cubic ordered BaS0.75Se0.25 (space group No. 221) was studied in r²SCAN, where its hole effective mass (harmonic mean over directions) equals 0.584 m_0.